Formula	Space group	Case	Functional	Remark	Result
Al(CH3)3 on Al/Sc-terminated Al3Sc(111) with 5.2 preadsorbed I atoms/nm²	-	1.16 nm² of surface per periodic cell	RPBE//rev-vdW-DF2	the same calculation in rev-vdW-DF2 missed its lab check on clean surfaces	binding energy to the surface (negative if bound) 0.43 eV
amorphous Ga-Zn-O with Ga:Zn = 1:1	-	O atom (bonded to 3 Ga; 3.65 Å from the defect) at an O vacancy (charge +2; the missing O was bonded to 2 Ga and 1 Zn; nearest metals Ga at 2.0 Å, Ga at 2.4 Å, Zn at 2.7 Å, Ga at 3.5 Å and Ga at 3.7 Å)	DFT-r2SCAN	such values missed their lab check; a learned potential made the glass	oxygen-17 quadrupolar coupling C_Q -2.53 MHz; electric field gradient asymmetry parameter 0.72
(0001) surface of β-Si3N4 with 6.0 NH2 nm⁻² and 6.0 NH nm⁻²	-	etch step (*N)SiF3 + ClF3(g) → *N(ClF2) + SiF4(g) (ClF3 breaking the last Si-N back bond; once the site has reacted with 2 HF), simulation cell with a 1.50 nm² cross-section parallel to the surface	RPBE//r²SCAN+rVV10	not checked against measurements	E_rxn, isolated reactants to isolated products -2.40 eV
aqueous conversion of [Sn(NO3)2(H2O)2] (roughly pentagonal pyramidal, singlet, ligand bound by 4 O) to [Sn(NO3)2(H2O)3] (square pyramidal, singlet, ligand bound by 2 O)	-	balanced by liquid water; ligand, in any protonation state: nitrate	ωB97M-V/SMD//B3LYP-D4 with no outer waters	not checked against measurements	standard free energy change ΔG° at 25 °C 11.2 kJ mol⁻¹
SnO2 with an amorphous structure	-	one Kr atom, lowest-energy site in one cell, centered 1.43 Å from the nearest atom of the pristine glass, shortest contact Kr–O 2.61 Å	PBE0-D3(BJ) on r²SCAN+rVV10 geometries	not checked against measurements; a learned potential made the glass; bonds of the glass change	dissolution energy (referenced to the free gas, negative if favorable) 2.15 eV
adsorbate-free Pt(111) surface	-	ordered monolayer of the amine C18H39N (R-NH2 → RNH2*, R = octadecyl), areal density 3.75 nm⁻², 1-molecule supercell	rev-vdW-DF2	this kind of calculation missed its lab check	coating thickness t (highest atom of the surface before coating to highest atom of the monolayer, H ignored) 17.2 Å
complexation reaction [Rh(H2O)6]³⁺ + C2H7NO = [Rh(C2H7NO)(H2O)4]³⁺ + 2 H2O in water	-	ligand, in any protonation state: ethanolamine	ωB97M-V/SMD//B3LYP-D4 with 12 explicit outer waters plus a DLPNO-CCSD(T) correction found without them	the same calculation in ωB97M-V/SMD missed its lab check; the method's mean absolute error on like measurements is 2.3 log units	lg K for complex formation at 25 °C 16.3
4H-SiC	#186	Al dopant on a Si site next to a Si vacancy (Al_{Si}–V_{Si}), Si h site and Si k site, spin polarization 1 μB at q=0, 2 μB at q=-1, metastable atomic arrangement at q=0	DD-r²SCAN + one-dimensional multiphonon theory with HSE06 coupling	the same atoms are lower as another defect; may be a broken-symmetry spin state; the spin is unsure; the pair isn't bound at some charges; other routes probably dominate; such values missed their lab check badly, and real capture can be far faster	σp (direct multiphonon, 300 K, q = -1) 1.1e-15 cm²
α-cristobalite SiO2(101) surface with 4.9 single silanol groups per nm²	-	band of the O-H stretch of OH bonded to Si (one mode per cell) at the reacting site before the step O-SiMe3* + ZrCl4 → O-ZrCl3* + SiMe3Cl (earlier: SiMe3(NMe2) binds at O-H and loses NMe2 as HNMe2), cell covering 1.6 square nanometres	rev-vdW-DF2	not checked against measurements	IIR per cell (E ⊥ surface) 30 km/mol
TiAlN2	#141	I at a vacancy trap on the Al sublattice, I next to 6 N and 1 Ti, one Ti atom moved from its own site to a site of Al, including the vacancy's formation, I taken from HI with release of H2, removed Al referred to the pure element	r²SCAN+rVV10 on rescaled r²SCAN geometries	not checked against measurements	dissolution energy neglecting zero-point vibrations 11.37 eV; dissolution energy with r2SCAN zero-point correction 11.39 eV
single-layer α-In2Se3-structured In2Se2Te with atomic planes Se/In/Se/In/Te from the bottom up	-	reversed form (fourfold metal above) on the polar form's lattice, polar form being the one with its fourfold metal below	HSE06 on r²SCAN+rVV10 geometries	not checked against measurements	theoretical bandgap 2.12 eV
β-Ga2O3	C2/m	Al on Ga's site next to Li on Ga's site, charge -1, spin 1/2, on the Ga site with 4 O at a mean 1.84 Å and the Ga site with 6 O at a mean 2.00 Å, about C1 symmetry, nucleus: O with 2 Ga at 1.78 to 1.84 Å and 1 Li at 1.83 Å, 2.94 Å from the atom with the most spin	PBEsol on HSE06 geometries	-	¹⁷O hyperfine coupling (Axx + Ayy + Azz)/3 -5.61 MHz; ¹⁷O anisotropic HFCC A_aniso (A∥ = A_iso + 2A_aniso) -16.1 MHz; ¹⁷O quadrupole coupling constant -4.98 MHz; net unpaired spin inside the atomic Voronoi polyhedron 0.107 electrons
amorphous In2O3	-	O atom (bonded to 3 In; 3.20 Å from the defect) at an O vacancy (charge +2; the missing O was bonded to 3 In; nearest metals In at 2.3 Å, In at 2.4 Å, In at 3.3 Å, In at 3.4 Å and In at 4.0 Å)	LAK on r²SCAN geometries	such values missed their lab check; a learned potential made the glass; includes a lasting rearrangement of the glass	oxygen-17 quadrupolar coupling C_Q 4.44 MHz
SiH3CH3 on the Si-terminated (10-12) surface of TaSi2 precovered with 9.2 Cl/nm²	-	1.53 nm² of surface per periodic cell	rev-vdW-DF2	the surface itself rearranges; the layer has a lower arrangement that the search missed; may include a further rebuilding of the surface; the layer is metastable	carbon–hydrogen bond length in the adsorbate 1.10 Å; carbon–silicon bond length in the adsorbate 1.88 Å; longest intra-adsorbate Si-H bond length 1.50 Å
fluorinated (0001)-oriented alpha-phase Al2O3, fluorine areal density 10.2×10¹⁴ cm⁻²	-	top Al atom (originally bonded to 3 F and 3 O) carrying 1 acnac (the surface has 1 F fewer; acnac = 4-iminopent-2-en-2-olate), for a reconstructed variant of the surface, lateral cell area 1.37 nm²	r²SCAN+rVV10	the surface has many rebuilt forms, and lower ones may exist	Bader charge q of the aluminum atom 2.61 e; Σq_Bader over the ligands -0.80 e; outward atomic displacement of Al 0.00 Å; minimum Al-surface bond length 1.75 Å; number of bonds anchoring the aluminum atom to the surface that remain 5
monoclinic HfO2	P21/c	La on Hf's site next to Sn on Hf's site, charge 0, spin 1/2, about C1 symmetry, nucleus: La with 7 O at 2.23 to 2.48 Å, part of the defect, 4.45 Å from the atom with the most spin	r²SCAN on HSE06 geometries	-	net unpaired spin inside the atomic Voronoi polyhedron 0.016 electrons
Ti	#194	suspended (10-11)-oriented film, 0.67 nm in thickness,, 6 atomic layers, Ti termination top and bottom, bulk-truncated d12 = 0.37 Å	DFT-r2SCAN	magnetic here, unlike the bulk, perhaps spuriously; functionals differ widely on its moments	maximum atomic magnetic moment 1.08 Bohr magnetons; min. on-site moment μ_min (negative if antiparallel to μ_max) -1.08 Bohr magnetons; sum of local magnetic moments per 6-atom cell 0.00 Bohr magnetons
amorphous In-Ga-Zn oxide (In:Ga:Zn = 3:1:2)	-	O atom (neighbours Ga at 1.88 Å (which has 5 O), Zn at 2.07 Å (5 O), In at 2.08 Å (5 O), Zn at 2.27 Å (5 O); 3.16 Å from the defect) at an O vacancy (charge +2; the missing O was bonded to 3 In; nearest metals In at 2.5 Å, In at 2.6 Å, In at 3.0 Å, Zn at 3.2 Å and Zn at 3.4 Å)	r²SCAN ΔSCF	not checked against measurements; a learned potential made the glass; without the cell's charged background, about 0.2 eV higher per unit of positive charge	O 1s chemical shift in binding energy, referenced to the average of all O sites in the defect-free film 0.08 eV
antimonselite (Sb2Se3)	-	W at an interstitial site (W_{i})	DD-RSH-CAM	-	nearest-neighbour W–Se distance, charge state +6 2.29 Å; nearest-neighbour W–Se distance, charge state +5 2.28 Å; nearest-neighbour W–Se distance, charge state +4 2.38 Å; nearest-neighbour W–Se distance, charge state +3 2.55 Å; nearest-neighbour W–Se distance, charge state -1 2.45 Å; nearest-neighbour W–Se distance, charge state -2 2.53 Å
aqueous cleavage of the Ga-O bond of Ga(OH)2(H2O)-OZn(OH)(H2O)2 (a cluster model of an oxide of In, Ga, Zn or Sn, such as IGZO or ITO) by H2O2 (keeping its O-O bond)	-	3 extra explicit H2O, [etchant] = 1 M, incoming ligand coordinates to the metal first	ωB97M-V/SMD//B3LYP-D4	this method missed its lab check; the metal has fewer neighbors than in many solids, so may react far more easily than its film; the metal may hold too few waters; ωB97M-V's barriers on metals are below measured ones; forms with a further bridge, which can be much lower, were left out	maximum Gibbs energy rise from the reactants or any minimum to a later transition state at 25 °C 36.4 kJ mol⁻¹; decadic logarithm of the Eyring–Polanyi rate per bond in s⁻¹ at 25 °C with etchant at 1 mol dm⁻³ 6.4
volume diffusion of hydrogen in tungsten	-	-	DFT-PBEsol	the same calculation in r2SCAN missed its lab check	energy barrier for interstitial H migration 0.21 eV
vacant O site near the interface of the HfO2/SiO2 stack on the (110) face of Si	-	SiO2 side of interface 1 between the upper Si(110) surface and amorphous SiO2, depth 1.9 Å, site coordinated to 2 Si	DFT-HSE06	one site in one model; one charge is only metastable; a nearby site is lower; a lower state of another sort isn't counted; this method missed its lab check	defect level (+1/0) above EV of silicon -0.84 eV; separation of the Si conduction-band bottom from the +1/0 charge-state transition level, E_CBM − ε 1.96 eV; defect level (+1/0) above EV of a-SiO2 2.77 eV; Ec − E(+1/0), amorphous SiO2 4.71 eV; defect level (+1/0) above EV of a-HfO2 2.02 eV; Ec − E(+1/0), amorphous HfO2 3.54 eV
the reaction RuCp2* → Ru(Cp)* + (Cp)* on Ru(10-15) precovered with 8.9 NH per nm²	-	1.69 nm² cell	rev-vdW-DF2	-	TS Ru···C distance (bond cleavage) 2.61 Å; transition-state imaginary-mode wavenumber with immobile slab atoms, sign dropped 78 cm⁻¹; net atomic Bader charges summed over the adsorbate in the transition state -0.47 e; change in forward activation energy on including zero-point energy -0.13 eV
hexagonal La2O3, clean (0001) surface	-	ordered monolayer of the amine C4H11N (R-NH2 → RNH2*, R = butyl), areal density 4.99 nm⁻², 2-molecule supercell	rev-vdW-DF2	this kind of calculation missed its lab check; such changes were mostly too negative	ΔΦ (vacuum level shift, no band bending) -1.48 eV
2H-MoS2 (P63/mmc) containing 2.3×10²¹ cm⁻³ substitutional Sb_S defects (6.25% of S sites)	-	bulk layered host at its undoped r2SCAN+rVV10 lattice constants, regularly spaced neutral dopants, without spin-orbit effects	LAK on r²SCAN+rVV10 geometries	not checked against measurements; its carriers are neither clearly free nor bound	ΔEV on doping (host-core aligned) 0.198 eV; retained spectral weight at the valence band maximum (VBM) 91 %; proportion of the VBM wavefunction residing on Sb 5.5 %; energy of the minority-spin valence band edge relative to the majority-spin edge 0.064 eV; CBM shift upon doping, with host-core alignment 0.010 eV; spectral weight retained by the conduction band edge 90 %
zinc-blende GaP	F-43m	N on P's site next to interstitial H, charge +1, C3v symmetry, local vibrational mode: the 3rd highest of 4, 2-fold degenerate	DFT-r2SCAN	-	kinetic energy distribution (KED) fraction for the N atom in the defect 0.81; kinetic energy distribution (KED) fraction for the H atom in the defect 0.07; squared amplitude of the normalized mass-weighted eigenvector on a Ga atom 2.06 Å from the defect N, largest of 3 such values 0.02; fraction of the mode's kinetic energy on a Ga atom 2.06 Å from the defect's N atom (2nd largest fraction among 3 such atoms) 0.02; mode KE fraction on one Ga at 2.06 Å from defect N (3rd highest of 3 values) 0.02
gaseous Sc(vinyl)3	-	name: trivinylscandium	binary-encounter-Bethe (BEB) theory on Hartree-Fock orbitals with an ωB97M-V threshold	not checked against measurements	total electron-impact ionization cross section at 70 eV 18.6 Å²; total electron-impact ionization cross section at 100 eV 18.0 Å²; total electron-impact ionization cross section at 200 eV 14.1 Å²; total electron-impact ionization cross section at 500 eV 8.18 Å²; total electron-impact ionization cross section at 1000 eV 4.94 Å²
c-Si	-	substitutional Te next to substitutional Te (Te_{Si}–Te_{Si}), charge +2, atom: Si with 3 Si at 2.33 to 2.35 Å and 1 Te at 2.58 Å, 2.6 Å from the defect	r²SCAN ΔSCF	such values missed their lab check; one k-point can split like atoms by about 0.3 eV; the frozen core may make Si's shifts 10 to 20% too large	change in silicon 2p binding energy from its perfect-crystal value 1.06 eV; Si 2p BE shift due to initial-state effects, relative to the perfect lattice 1.11 eV; screening contribution to the Si 2p binding-energy shift with respect to the pristine crystal -0.05 eV
wurtzite AlN	#186	Li dopant on an Al site next to a Si dopant on an Al site (Li_{Al}–Si_{Al}), charge 0, spin 1/2, about C1 symmetry, nucleus: Al with 4 N at 1.87 to 1.91 Å, 1.89 Å from the atom with the most spin, the higher in isotropic coupling's size of 2 such	DFT-HSE06	the isotropic part lacks core polarization	²⁷Al principal hyperfine constant Aii (smallest in magnitude) -24.6 MHz; ²⁷Al principal hyperfine constant Aii (middle in magnitude) -27.2 MHz; largest-magnitude principal component of A(²⁷Al) -28.0 MHz
surface reaction Mo(NH3)(CO)4(ads) → Mo(CO)4(ads) + NH3(ads) on Mo/N-terminated β-Mo2N(001)	-	-	harmonic transition-state theory on r²SCAN+rVV10//rev-vdW-DF2	the same calculation in rev-vdW-DF2 missed its lab check on barriers; only an estimate, as no saddle converged	log₁₀ of the forward rate constant kf (s⁻¹) at 200 °C 6.7; log₁₀ of the forward rate constant kf (s⁻¹) at 300 °C 7.8; log₁₀ of the forward rate constant kf (s⁻¹) at 400 °C 8.5
O vacancy with 2 N in place of 2 O beside it near the interface of amorphous HfO2 on monolayer MoS2	-	at a depth of 1.1 Å in amorphous HfO2 from interface 1	r²SCAN+rVV10	one site in one model; a metastable level in HSE06; involves a charge at which two N have bonded as N2 or its anion; the defect moves or rebonds away from this site; includes a wider rearrangement of the stack; the same calculation in HSE06 missed its lab check	Et − EV (+6/+5, ML MoS2) 1.20 eV; Et − EV (+5/+4, ML MoS2) 1.07 eV
hydroxylated wurtzite ZnO(0001), with 5.6 bridging OH per nm²	-	surface Zn atom (bonded to 4 O; 1.3 Å below the adsorbate-free surface's top heavy atom; one of 2 alike) beside intact adsorbed BF3, coverage 0.92 per nm²	r²SCAN+rVV10	the slab has an unscreened polarization field; a bond of the surface opens	minimum Zn–O bond length 1.98 Å; longest Zn–O bond 2.00 Å